Crystal  Space group  System  Theory  Remark  Result
C40 tantalum disilicide  -  -  rSCAN  -  electronic density of states near the Fermi level (within about 0.2 eV) 0.329 states/eV per atom
Cr3Pb  Pm-3n  -  WC  doubtful  electronic density of states near the Fermi level (within about 0.2 eV) 1.059 states/eV per atom
Al2WMo  C2/m  +2% biaxial strain in the (001) plane  DFT (PBEsol)  -  electronic density of states near the Fermi level (within about 0.2 eV) 0.517 states/eV per atom; mean carrier speed at the Fermi energy 6.153 10⁵ m/s; total energy per atom referenced to zero strain 13.60 meV atom⁻¹; mean in-plane normal stress in the tension-positive convention 7.095 GPa
Hf2SSe2Te  P3m1  -  DFT (PBEsol)  -  electronic density of states near the Fermi level (within about 0.2 eV) 0.202 states/eV per atom